Calculated properties

Formula	Space group	Case	Functional	Remark	Result
rutile SnO<sub>2</sub>	P4<sub>2</sub>/mnm	hydrogen incorporated on the oxygen sublattice (H<sub>O</sub>), charge +1, no free-carrier scattering, averaged over directions	r2SCAN + T-matrix and Boltzmann transport	this method missed its lab check on dopants that give free carriers; the defect's scattering is probably a little low; rough, as a distortion around the defect is nearly unstable	threshold defect concentration (lowering the lattice thermal conductivity at 300 K by 10%) 1.5e+19 cm⁻³; threshold defect concentration (lowering the lattice thermal conductivity at 300 K by 50%) 2.5e+20 cm⁻³
free-standing (001) slab of polar orthorhombic (Pca21) ZrO<sub>2</sub> with 2 cation layers	-	polar axis c, bare, faces named by its polarization as cut	one-shot HSE06 on r2SCAN+rVV10 orbitals and geometries	not checked against measurements	energy of the crystal that it was cut from relative to the bulk monoclinic (P21/c) phase 62.4 meV per cation
one added water molecule (whole or as two hydroxyls) in amorphous In-Ga-Zn oxide (In:Ga:Zn = 2:3:1)	-	at a site beside a void where it rests at charge 0 as two hydroxyls, with O bonded to Zn at 2.03 Å, In at 2.17 Å, In at 2.49 Å, and O bonded to Zn at 2.00 Å, In at 2.18 Å, In at 2.29 Å, Fermi level at the conduction band minimum, against water vapour	HISS	a learned potential made the glass; not checked against measurements, and a related check on crystals missed; without dispersion; one site in one model	formation energy (charge 0) -1.42 eV
free-standing (001) slab of polar orthorhombic (Pca21) HfO<sub>2</sub> with 6 cation layers	-	polar axis c, 1×2 cell, with 2 × (OH⁻ added on the positive face and H⁺ added on the negative face), doped with 2 La for Hf and 1 O vacancy per 52 Å² cell, dopants in the outermost cation layer at the polarization's negative face	r2SCAN on r2SCAN+rVV10 geometries	not checked against measurements; includes a lasting rearrangement of the host; sensitive to the arrangement of H	change on doping in the vacuum-level step (polarization's positive face minus polarization's negative face) 0.43 eV
reaction Rh(acac)3(g) + 5/2 SiH2Cl2(g) → RhSi(s) + 3 CH3CCH(g) + 3/2 SiCl2(g) + 3 CH2CO(g) + 2 HCl(g) + 3 H2O(g)	-	acac: acetylacetonate	optB88-vdW//rev-vdW-DF2	this method missed its lab check, putting depositions too far uphill	electronic reaction energy 11.63 eV; reaction free energy with each gas at 1 bar (200 °C) 3.85 eV; reaction free energy with each gas at 1 bar (300 °C) 2.36 eV; reaction free energy with each gas at 1 bar (400 °C) 0.89 eV
clean RuAl(110)	-	surface Ru atom (bonded to 6 Al and 4 Ru, and to Cl of the adsorbate; 0.1 Å above the adsorbate-free surface's top heavy atom) beside intact adsorbed PCl3, coverage 1.00 per nm²	r2SCAN on r2SCAN+rVV10 geometries	at best metastable, as a reacted form is lower	Bader charge of Ru (ground state) -1.50 e; Bader charge of Ru (with the core hole, counting its charge) -1.37 e
alpha-cristobalite SiO<sub>2</sub> (101) surface, single silanol coverage 4.9 /nm²	-	reaction O-H* + Si2H6 → O-SiH3* + SiH4 (first ligand exchange), 1.63 nm² cell	RPBE//r2SCAN+rVV10	r2SCAN+rVV10 missed its lab check on barriers; a lower path may exist	activation barrier (from the adsorbed state) 1.71 eV; transition-state energy (relative to the separated reactants) 1.96 eV; reverse barrier (from the adsorbed products) 2.52 eV; overall barrier (largest rise from any state to a later one, desorption included) 1.96 eV
SiO* dissociation to O* and Si* on the W(110) surface	-	-	harmonic transition-state theory on optB88-vdW//rev-vdW-DF2	the same calculation in rev-vdW-DF2 missed its lab check on barriers	log10 of the forward rate constant in s⁻¹ (200 °C) 11.7; log10 of the forward rate constant in s⁻¹ (300 °C) 12.0; log10 of the forward rate constant in s⁻¹ (400 °C) 12.1; log10 of the backward rate constant in s⁻¹ (300 °C, per site at unit coverages) 3.4; log10 of the reaction probability per collision from the gas (300 °C) 0.0